Compound  Symmetry  Method  Result
Cs$_{3}$KAu$_{2}$P$_{2}$ (cesium potassium gold phosphide)  Pm, no. 6  r2SCAN+D3(BJ)-ATM  lowest ω$_{opt}$(Γ) (< 0 if imaginary) 34.91 cm-1
CoAgSn4  P4/mmm  DFT (PBEsol)  average volume per atom 21.9 Å^3/atom
AgSnSeF  P4/nmm  RS-DDH  calculated lowest direct bandgap 1.853 eV
CdZn$_{3}$O$_{4}$ (cadmium zinc oxide)  P$\bar{4}$m2, no. 115  MACE-MPA-0+D3(BJ) (machine-learned potential)  average volume per atom 13.1 Å^3/atom